{"compound": "GaAlO3", "space_group": "No. 155", "method": "r²SCAN", "mean atomic volume [A^3/atom]": 9.1}
{"compound": "Ca5Si2Sb", "space_group": "I4/mcm", "method": "PBEsol", "mean atomic volume [A^3/atom]": 26.9}
{"compound": "BaAgTeF", "space_group": "P4/nmm", "method": "perturbation theory (r2SCAN)", "ε∞ (AMSET input)": 5.7}
{"compound": "Tm2Ta2C3", "space_group": "No. 12", "method": "r²SCAN", "mass per unit volume [g cm⁻³]": 11.69, "energy relative to competing phases [meV atom⁻¹]": -4, "N(EF) [per eV per atom]": 0.41}
{"compound": "Li2SiS3", "space_group": "No. 36", "method": "r²SCAN", "bulk modulus B0 [GPa]": 39}
{"compound": "LuGaBr", "space_group": "No. 164", "method": "Boltzmann equation in r2SCAN+rVV10", "mean relative phonon linewidth at 300 K (BTE, r2SCAN) [%]": 1.08}
{"compound": "ThCo2B2 (103)", "space_group": "No. 139", "system": "treated as non-magnetic", "method": "r²SCAN", "vacuum work function [eV]": 3.60}
{"compound": "Ti7WN8", "space_group": "No. 225", "method": "r2SCAN+DMFT at 600 K with no U on the anions, paramagnetic, from the conductivity under 0.5 eV", "plasma energy from the DMFT conductivity integrated up to 0.5 eV [eV]": 7.03}
{"compound": "NaCuSe2", "space_group": "No. 58", "system": "temperature: 600, bands: hse06, carriers: holes, doping: 19", "method": "AMSET without the carriers' screening of phonons (r2SCAN's bands fitted to HSE06's, with spin-orbit coupling)", "μh (AMSET, 600 K) [cm²/Vs]": 18, "μh (AMSET, 600 K, second-best axis) [cm²/Vs]": 19, "relative contribution of polar optical phonons to hole scattering in the pure crystal at 600 K [%]": 83, "1/τ_POP (holes, pure crystal, 600 K) [per ps]": 76.7, "AMSET-calculated mobility at 600 K for a hole concentration of 10¹⁹ cm⁻³ [cm²/Vs]": 14, "σ (p = 10¹⁹ cm⁻³, 600 K, AMSET) [S/cm]": 22}
{"compound": "Bi3SbTe6", "space_group": "No. 166", "method": "r2SCAN+rVV10", "mean atomic volume [A^3/atom]": 34.5}
{"compound": "SrCaGa4O8 (211)", "space_group": "No. 44", "method": "r²SCAN", "surface formation energy [J/m^2]": 1.25}
{"compound": "V3Sn", "space_group": "No. 63", "system": "wavelength: 555, thickness: 200", "method": "PBEsol", "smallest principal plasma frequency ħω_p [eV]": 2.01, "intermediate-to-maximum principal plasma frequency ratio": 0.72, "R at 555 nm [%]": 55, "plasmonic FOM (−Re ε/Im ε) at 555 nm": 0.00, "lightness L*": 79, "CIELAB red–green component": 1}
{"compound": "Mn2Ge3O8", "space_group": "No. 12", "system": "temperature: 300", "method": "HSE06", "remark": "without scattering by spins", "lattice thermal conductivity (LTC) along the highest-LTC direction, HSE06-BTE, 300 K [W m-1 K-1]": 13.55, "mean lattice contribution to the thermal conductivity at 300 K with all elements monoisotopic (Boltzmann equation, HSE06) [W m-1 K-1]": 10.84, "aa component of the lattice thermal conductivity tensor at 300 K (phonon Boltzmann equation, DFT-HSE06) [W m-1 K-1]": 9.15, "lattice thermal conductivity along the b axis at 300 K from the Boltzmann transport equation with HSE06 [W m-1 K-1]": 10.67, "lattice thermal conductivity along the c axis at 300 K (BTE, HSE06) [W m-1 K-1]": 13.44}
{"compound": "Sc3ZnGa3", "space_group": "No. 12", "method": "r²SCAN", "bulk modulus B0 [GPa]": 87}
{"compound": "Hf2Ti2C3", "space_group": "No. 12", "method": "r2SCAN+rVV10", "width of the spectral range with hyperbolic behavior [eV]": 0.00, "CIELAB chroma": 0.0, "lightness L*": 71, "CIELAB red–green component": 0.00, "b*": 0.0, "smallest principal plasma frequency ħω_p [eV]": 2.32}
{"compound": "NaGd2Te3", "space_group": "No. 71", "method": "r²SCAN", "shear modulus μ [GPa]": 26, "Young's modulus E [GPa]": 66}
{"compound": "SrZn2Sb2", "space_group": "P-3m1", "method": "vdW-DF-cx", "enthalpy of formation [eV atom⁻¹]": -0.48}
{"compound": "Mn3Co4Ge", "space_group": "No. 166", "method": "r²SCAN", "mean atomic volume [A^3/atom]": 11.5}
{"compound": "Mg4CdS5", "space_group": "I-4m2", "method": "Boltzmann equation in r2SCAN", "relative coherence contribution to the lattice thermal conductivity at 300 K (BTE, r2SCAN) [%]": 1.13, "ratio of the largest to the smallest principal lattice thermal conductivity at 300 K calculated with r2SCAN": 2.53, "minimum over directions of the r2SCAN lattice thermal conductivity (LTC) at 300 K [W m-1 K-1]": 5.95, "mean relative phonon linewidth at 300 K (r2SCAN) [%]": 0.9, "r2SCAN BTE lattice thermal conductivity at 300 K, averaged over x, y and z [W m-1 K-1]": 12.03}
{"compound": "Nb2Mn3Al (11-22)", "space_group": "No. 194", "method": "r²SCAN", "surface formation energy [J/m^2]": 2.27}
{"compound": "Sc5Ge2Te2", "space_group": "No. 64", "method": "PBEsol", "bulk modulus B0 [GPa]": 79}
{"compound": "Zr4ON3", "space_group": "Cmmm", "system": "(130) surface", "method": "r²SCAN", "surface formation energy [J/m^2]": 1.93}
{"compound": "B2 indium(II) telluride", "method": "r2SCAN+rVV10, with independent particles", "k (film, λ = 193 nm)": 2.18, "film refractive index at 193 nm": 0.97}
{"compound": "Sc2HfN3", "space_group": "No. 71", "method": "PBEsol", "mean atomic volume [A^3/atom]": 11.2}